Fe9Rh7 (space group Pm-3m) by r²SCAN → bulk modulus 210 GPa
Sr2Pd4Zn3Al (space group P-4m2) by r²SCAN → width of hyperbolic range 0.00 eV, mean interband ε2 from 800 to 2500 nm 43
Ag2Cu2NpS4 (space group C2/m) by r²SCAN → energy above hull 28 meV/atom, cohesive energy 4.05 eV/atom, density 6.81 g/cm³, formation energy with spin-orbit coupling -0.736 eV/atom
Rb6BrCl2F3 (space group C2/m) by HSE → calculated band gap 5.7 eV